Within DFT (r2SCAN), Sc4RhIn3 (space group P4/mmm) is found to have a volume of 21 Å³ per atom.
A (110)-oriented surface of Re2TaTi (space group #225) was studied in DFT (r2SCAN), where its adsorption energy of O by r2SCAN equals -2.265 eV.